First-principles data

Q: What does HSE06 give for CaLaFeO4 in C2221?
A: The calculated band gap is 3.53 eV.

Task: estimate the r2SCAN+rVV10 result for C8H11N9O5 in P2_1/m.
Answer: calculated band gap 2.20 eV

Task: estimate the r2SCAN+U result for Ra2Cu2VF12 in P-1.
Answer: calculated band gap 1.55 eV

Task: estimate the r2SCAN+U+rVV10 result for Tl5Mn3Cl12 in P-62m.
Answer: calculated band gap 0.00 eV

Q: What does r2SCAN give for CsAg2GaF6 in R-3?
A: The calculated band gap is 2.81 eV.

Task: estimate the HSE06 result for La2CoN2 in I4/mmm.
Answer: calculated band gap 0.00 eV

Task: estimate the r2SCAN+rVV10 result for InMo6Te6 in C2/m.
Answer: calculated band gap 0.00 eV

Task: estimate the HSE06 result for Cs3Mg2H7 in I4/mmm.
Answer: calculated band gap 3.84 eV

Q: What does HSE06 give for Fe2CoGaC in C2/m?
A: The calculated band gap is 0.00 eV.

Q: What does HSE06 give for Lu2O3 in R-3c?
A: The calculated band gap is 5.90 eV.
In experiments on Lu2O3 (cubic, Ia-3), the band gap is 5.8 eV.

Task: estimate the r2SCAN result for Mg2PdSi2 in P4/mbm.
Answer: calculated band gap 0.00 eV

Q: What does HSE06 give for Ba2PtHfO6 in Fm-3m?
A: The calculated band gap is 3.45 eV.

Q: What does HSE06 give for NiCoMnF6 in P4_2nm?
A: The calculated band gap is 4.86 eV.

Q: What does HSE06 give for C5H6FN3O3 in P2_1/m?
A: The calculated band gap is 4.42 eV.

Task: estimate the r2SCAN+rVV10 result for Na3ScCr2Te6 in C2/m.
Answer: calculated band gap 0.61 eV

Q: What does r2SCAN give for YNiCu2Ga in Imm2?
A: The calculated band gap is 0.00 eV.

Q: What does HSE06 give for Sc3Ni2RhSn3 in P-62m?
A: The calculated band gap is 0.00 eV.

Task: estimate the HSE06 result for Ba12P6N in R-3.
Answer: calculated band gap 0.00 eV

Q: What does HSE06 give for TiV3Te8 in R-3m?
A: The calculated band gap is 0.00 eV.

Q: What does HSE06 give for Na3Mg2MoO6 in C2/m?
A: The calculated band gap is 1.98 eV.

Q: What does HSE06 give for Au2BiSb in R-3m?
A: The calculated band gap is 0.00 eV.

Task: estimate the HSE06 result for MgGaAlO4 in Imma.
Answer: calculated band gap 5.29 eV

Task: estimate the HSE06 result for PbAs2O6 in P-31m.
Answer: calculated band gap 3.86 eV

Q: What does r2SCAN give for LaAl4 in I4/mmm?
A: The calculated band gap is 0.00 eV.

Q: What does HSE06 give for LaYS2 in R-3m?
A: The calculated band gap is 0.00 eV.

Task: estimate the HSE06 result for CsLaIn2Cl6 in R3.
Answer: calculated band gap 4.26 eV

Task: estimate the HSE06 result for Sr5ZnGa6S15 in Ama2.
Answer: calculated band gap 3.61 eV

Task: estimate the HSE06 result for Ti3TeS8 in R-3m.
Answer: calculated band gap 0.98 eV

Q: What does HSE06 give for FeIn2TeO8 in Cmmm?
A: The calculated band gap is 0.89 eV.

Task: estimate the HSE06 result for Pd5Au2Te in I4/mmm.
Answer: calculated band gap 0.00 eV

Task: estimate the HSE06 result for FeNb3Se10 in Pm.
Answer: calculated band gap 0.00 eV

Task: estimate the HSE06 result for BaLa2PtTe5 in P4/mbm.
Answer: calculated band gap 0.67 eV